α-cristobalite SiO$_2$(101) (4.9 single silanols per nm²) with adsorbed HNCO, associative (non-dissociative) adsorption at 0.61 nm⁻²; rev-vdW-DF2//r²SCAN+rVV10 (remark: the same calculation in r2SCAN+rVV10 missed its lab check; at best metastable, as a reacted form is lower in r2SCAN+rVV10); ΔE$_{ads}$ (negative means binding): -0.52 eV